formula	space group	system	method	remark	result
amorphous mixed oxide of indium, gallium and zinc in the atomic proportions 5:1:3	-	O atom (bonded to 1 In and 2 Zn; to 3 In and 1 Zn without the defect; 1.86 Å from the defect) at an O vacancy (charge +2; the missing O was bonded to 3 In and 1 Zn; nearest metals Zn at 2.1 Å, In at 2.5 Å, In at 2.6 Å, In at 2.8 Å and Zn at 3.1 Å)	r²SCAN	not checked against measurements; a learned potential made the glass; includes a lasting rearrangement of the glass; without the cell's charged background, about 0.2 eV higher per unit of positive charge; with the core hole its sign may differ	O 1s binding energy shift in the initial-state approximation, relative to the O mean in the pristine film -0.29 eV; initial-state chemical shift of the O 1s XPS binding energy from the same atom's defect-free value -0.34 eV
a shorted capacitor of polar (Pca21) Hf0.5Zr0.5O2 (001) between W(110) electrodes	-	8 cation planes thick, ordered alloy, bcc W strained to fit the film, abrupt single-domain model, polarization counted from cubic fluorite, polarized from bottom to top, with one added H atom in the top electrode, one per 79 Å², neutral cell, planes counted from the interface that the polarization points away from	r²SCAN+rVV10	not checked against measurements	Fermi-level-referenced band shift from the defect at cation plane 1 0.00 eV; Fermi-level-referenced band shift from the defect at cation plane 2 0.00 eV; Fermi-level-referenced band shift from the defect at cation plane 3 0.01 eV; Fermi-level-referenced band shift from the defect at cation plane 4 0.02 eV; Fermi-level-referenced band shift from the defect at cation plane 5 0.02 eV; Fermi-level-referenced band shift from the defect at cation plane 6 0.01 eV
hydroxylated (101) face of α-cristobalite SiO2 with 4.9 OH nm⁻² present as single silanols	-	band of the torsion of OH bonded to Hf (one mode per cell) at the reacting site before the step Hf-O-H* + Hf(NMe2)4 → Hf-O-Hf(NMe2)3* + HNMe2 (earlier: HfCl4 binds at O-H and loses Cl as HCl, then H2O replaces the grafted group's Cl with OH, releasing HCl (three times)), computational cell 1.6 nm² in area	rev-vdW-DF2	such values missed their lab check in r2SCAN+rVV10; less sure, as it couples to atoms that were held	harmonic vibrational frequency 419 cm-1
gas-phase ion-pair formation e⁻ + Sb(SMe)3 → Sb(SMe)2⁺ + SMe⁻ + e⁻	-	-	B2GP-PLYP-D3(BJ)//ωB97X-D3(BJ)	not checked against measurements	reaction threshold energy from thermochemistry at 0 K 7.46 eV
W	Pm-3n	Cr on W's site, the lowest of the inequivalent sites	RPBE on r²SCAN geometries	not checked against measurements	Cr defect formation energy (reference: elemental bulk Cr) 0.29 eV
amorphous mixed oxide of indium, gallium and zinc in the atomic proportions 1:2:1	-	O atom (neighbours Ga at 1.85 Å (which has 4 O), Ga at 2.03 Å (5 O), In at 2.21 Å (4 O); 3.55 Å from the defect) at an O vacancy with one H 3.4 Å away (charge 0; as H on metal; the missing O was bonded to 1 In, 2 Ga and 1 Zn; the metals nearest to the vacant site are In at 1.8 Å, Zn at 2.0 Å, Ga at 2.5 Å, Ga at 3.2 Å and Ga at 3.3 Å)	r²SCAN	a learned potential made the glass; this form is never the stable one in HSE06	local s spin magnetization inside the PAW sphere 0.004 electrons; p-projected spin density integrated over the atomic PAW sphere 0.054 electrons
unmodified ruthenium (0001)	-	ordered monolayer of the phosphonic acid C18H39O3P (R-PO(OH)2 → RPO3H* + ½ H2, R = octadecyl), surface density 3.97 molecules per nm², 1 in each cell	rev-vdW-DF2	this kind of calculation missed its lab check	coating thickness t (highest atom of the surface before coating to highest atom of the monolayer, H ignored) 19.0 Å
amorphous SiO2 with a monoclinic HfO2(001) overlayer	-	Si atom (bonded to 4 O at 1.56 to 1.79 Å; 3.5 Å from the defect's centre; 2.9 Å into the amorphous SiO2 from the interface) at an O vacancy (charge +2; 3.4 Å into the amorphous SiO2 from the interface) in a stack	r²SCAN ΔSCF on HSE06 geometries	atoms' shifts narrowly missed their lab check; one small model of the interface; atoms move off their sites; the frozen core made Si's shifts 12% too large in test molecules	Si 2p chemical shift relative to the same atom in the absence of the defect 1.06 eV
C-type Sc2O3	-	Mg–Mg defect pair (Mg_Sc–Mg_Sc), charge 0, on the Sc site with 6 O at 2.08 to 2.16 Å and the Sc site with 6 O at 2.12 Å, atom: Mg with 6 O at 2.04 to 2.10 Å, part of the defect	r²SCAN	-	net Bader charge on Mg in the ground state 1.68 e
HF/m-WO3(001) at a coverage of 2.8 HF per nm², starting from the clean surface	-	removal of one surface atom as H2O(g), periodic surface cell, 1.08 nm² in area	r²SCAN+rVV10	not checked against measurements; an upper bound	removal energy of the most easily removed site found, with surface species providing any ligands 1.31 eV
Hf1 O4 Zr1	#7	substitutional Ti on the Hf site, net spin moment: 2 μB for charge +2, 1 μB for charge +1	DD-r²SCAN	the same atoms are lower as another defect; such values missed their lab check	effective phonon energy at charge +2, +2/+1 configuration coordinate 32 meV; Franck–Condon shift d_FC in charge state +1, from the geometry of charge state +2 1.38 eV; Huang–Rhys factor in charge state +1, starting from the geometry of charge state +2 36; effective phonon energy at charge +1, +2/+1 configuration coordinate 34 meV; emission FWHM at 0 K for electron capture in charge state +2 0.57 eV
HfSiO4 on (001)-oriented Si	-	O atom (bonded to 2 Si at 1.68 to 1.78 Å and 1 Hf at 2.50 Å; 1.8 Å from the defect's centre; 0.3 Å into the amorphous HfSiO4 from the interface) at a Si dangling bond (backed by two Si and one O) (charge -1; 0.3 Å into the Si from the interface) in a stack	HSE06 ΔSCF	atoms' shifts narrowly missed their lab check; one small model of the interface	O 1s CLS vs. mean BE inside defect-free a-HfSiO4 -0.71 eV
bare Ir(111)	-	band of the skeletal bend at C bonded to three C and Pt (mixed with the rock of CH2 bonded to C and Ir; the 3rd highest in wavenumber of 3 such; one mode per cell) at the reacting site after the step Pt(MeCp)Me3 → C9H15Pt* + H* (Pt(MeCp)Me3 dissociates at a C-H bond of the ring's methyl), 1.0 nm² cell	r²SCAN+rVV10	not checked against measurements; the product may have lower forms	IR band intensity per simulation cell (electric field along the surface normal) 0.0 km/mol
rhombohedral perovskite LaAlO3	-	Pd_i diffusion, path: the lowest for long-range travel, charge +2	r²SCAN	not checked against measurements	migration barrier E_m 3.46 eV
pristine monoclinic HfO2(-111)	-	intact adsorbed Si(OEt)4, adsorbate coverage of 0.76 per nm²	r²SCAN on r²SCAN+rVV10 geometries	-	ΔE_vac (adsorbate-covered minus adsorbate-free surface) -1.12 eV
amorphous mixed oxide of indium, gallium and zinc in the atomic proportions 4:1:1	-	Zn atom (bonded to 4 O; 2.87 Å from the defect) at an O vacancy (charge +2; the missing O was bonded to 2 In and 1 Zn; nearest metals In at 2.3 Å, Zn at 2.4 Å, In at 2.6 Å, Zn at 2.9 Å and In at 3.1 Å)	LAK on r²SCAN geometries	such values missed their lab check; a learned potential made the glass	⁶⁷Zn NMR quadrupolar coupling parameter C_Q 11.0 MHz
product complex of the gas-phase ligand exchange Mo((CH3)3CN)2(N(CH3)2)2 + AlH3 → MoH((CH3)3CN)2(N(CH3)2) + AlH2(N(CH3)2)	-	singlet state	ωB97M-V//ωB97X-D3(BJ)	not checked against measurements	relative enthalpy at 298 K (vs. separated reactants) -221.5 kJ/mol
monoclinic Ga2O3	-	substitutional S on the O site, 3-coordinated O site (2 octahedral Ga neighbours), q = +2, off-center S, phonon–free-carrier scattering excluded, N_defect = 1×10²⁰ cm⁻³, averaged over directions	HSE06 (partly with r²SCAN force constants) + T-matrix and Boltzmann transport	the same calculation in r2SCAN missed its lab check on dopants that give free carriers; the defect's scattering is probably a little low	κ_lat at room temperature with the defect modeled as a pure force-constant perturbation 13.2 W m-1 K-1
Al(111) (clean surface)	-	Sn atom (bonded to 2 N, and to Al of the surface) of intact adsorbed Sn(NMe2)4, adsorbate coverage of 0.91 per nm²	PBEsol ΔSCF on r²SCAN+rVV10 geometries	its lab check passed, but had no case like this; partly dissociated, with a bond stretched by over 18%; its calibration, in a metal, may not carry over; at best metastable, as a reacted form is lower	Sn 3d5/2 core-level binding energy (CLBE, Fermi-level reference, aligned to one measured peak) 485.24 eV
B2 Ti1	#191	substitutional Zn on the B site	optB86b-vdW on r²SCAN geometries	not checked against measurements; may not be converged with the cell's size	dissolution energy of Zn with elemental bulk Zn and B as reference states 4.11 eV
SiO2/GaN (polar faces)	-	Ga atom (bonded to 2 N at 1.86 to 1.88 Å and 1 O at 1.91 Å; 1.8 Å from the defect's centre; 1.0 Å into the GaN from the interface at the Ga face (0001) of GaN) at an N vacancy (charge +3; 1.3 Å into the GaN from the interface at the Ga face (0001) of GaN) in a stack	PBEsol ΔSCF on HSE06 geometries	atoms' shifts narrowly missed their lab check; one small model of the interface; includes a wider rearrangement of the stack; atoms move off their sites; a final state kept from drawing electrons into an empty level	screening contribution to the Ga 2p core-level shift, referenced to the average inside the GaN without the defect 0.10 eV
Ni at the Σ13 (431)[-111] symmetric tilt grain boundary in fcc Cu	-	substituting for Cu, 3.07 solute atoms per nm²	PBEsol + Landauer transport	the same calculation in r2SCAN missed its lab check on pure metals' clean boundaries; the solute hardly binds there; the solute's site lies off the boundary plane; may not be converged	RA_doped − RA_clean 0.040 fΩ m²; resistance-area product 0.181 fΩ m²; average electron reflection coefficient 17.3 %; ballistic Landauer conductance per unit area 0.9573 ×10¹⁵ S/m²
In2O3 in the amorphous state	-	In atom (neighbours O at 2.07, 2.08, 2.12, 2.17 and 2.21 Å; nearest metal In at 3.12 Å; 2.23 Å from the defect) at an O vacancy (charge +2; the missing O was bonded to 3 In; nearest metals In at 2.0 Å, In at 2.1 Å, In at 2.2 Å, In at 3.4 Å and In at 3.6 Å)	LAK ΔSCF on r²SCAN geometries	not checked against measurements; a learned potential made the glass; without the cell's charged background, about 0.2 eV higher per unit of positive charge	E_B(In 3d) − ⟨E_B(In 3d, defect-free film)⟩ 0.05 eV
diffusion of the Al self-interstitial along the coincidence interface of IrAl(110) with O-terminated α-quartz SiO2(0001)	-	10:6 lattice match, 0° rotation, strains of 1.4% and -0.6% in SiO2	RPBE	the same calculation in r2SCAN missed its lab check; an idealized interface	ΔE_seg (reference: same defect in bulk IrAl, negative = segregation favored) -9.16 eV
reactant complex of the gas-phase ligand exchange MoCp2Cl2 + Al(CH3)3 → Mo(CH3)Cp2Cl + Al(CH3)2Cl	-	singlet state	PW6B95-D3(BJ)//ωB97X-D3(BJ)	not checked against measurements; spin-contaminated	relative enthalpy at 298 K (vs. separated reactants) -90.6 kJ/mol
gaseous Ni(Me-amd)2	-	name: bis(N,N'-dimethylacetamidinato)nickel	ωB97M-V//ωB97X-D3(BJ)	-	singlet–triplet electronic energy gap (E_T − E_S) 0.27 eV
Mo(PhEt)2 adsorbed on Mo(111)	-	PhEt: ethylbenzene	r²SCAN+rVV10//rev-vdW-DF2	the same calculation in rev-vdW-DF2 missed its lab check; an adsorbate's ring lies on the surface, and has nearly left its metal; some starts fell apart, so it may be short-lived	adsorption energy ΔE_ads (exothermic negative) -3.02 eV
InGaZnO4	P2/m	interstitial N, Ga and Zn ordered in rows, charge 0, spin 1/2, about Cs symmetry, nucleus: O with 1 N at 1.34 Å and 2 In at 2.15 Å, 1.34 Å from the atom with the most spin	DD-PBE0 on HSE06 geometries	-	a_iso(¹⁷O) -17.2 MHz; ¹⁷O anisotropic HFCC A_aniso (A∥ = A_iso + 2A_aniso) -34.6 MHz; atomic spin population (Voronoi partitioning) 0.185 electrons
yttrium-doped HfO2 in the polar Pca2_1 phase, Y on 12.5% of cation sites with compensating V_O on 3.12% of O sites	-	(001) thin film under -2% epitaxial strain, equal biaxial, one Hf28Y4O62 SQS supercell, single-domain, Cartesian 1 along the longest lattice vector of the polar cell, 3 along +P with fluorite as the zero of polarization	r²SCAN+rVV10	-	e33 (clamped-ion) 0.52 C m⁻²; e33 − e33^(0), with e33^(0) the clamped-ion term -0.89 C m⁻²; elastic constant C33 without internal-strain relaxation 459 GPa
amorphous Hf2Si2O5N2	-	one Ar atom, at one cell's bottleneck, in a ring of 2 Hf, 4 Si, 2 N and 4 O atoms, centred 1.83 Å from the nearest atom of the undisturbed glass, closest contact Ar to O 2.43 Å, at the transition state	r²SCAN+rVV10	a learned potential made the glass	Bader charge on Ar 0.00 e; max. atomic displ. (host atoms) 0.67 Å; strain energy of the glass network 1.15 eV
F-decorated V_N near the interface between Al2O3 and Al0.25Ga0.75N(0001)	-	d = 1.5 Å into Al0.25Ga0.75N, interface 1: Ga-polar Al0.25Ga0.75N(0001)/Al2O3	TASK	one site in one model; shallow levels aren't counted	preferred charge state in the p-type limit (Fermi level at the Al0.25Ga0.75N VBM) 2 e; stable charge state at the CBM of Al0.25Ga0.75N 0.00 e
Si(100)-(2×1):F with one F per dimer Si atom	-	one impact of a neutral 75 eV Ar atom, along the surface normal, aimed 0.1 Å off the outermost atom (F), line of flight 0.11 Å from F located 1.5 Å above the top and 0.60 Å from Si at the top, substrate at 0 K	r²SCAN molecular dynamics	the slab is thin for this impact; one trajectory, not a mean	final kinetic energy E_k of the atoms left behind after a 614 fs simulation 10.74 eV; potential energy change at the end of the simulation (614 fs) 27.53 eV; accumulated damping loss E_damp to the surrounding solid at the last time step (t = 614 fs) 35.90 eV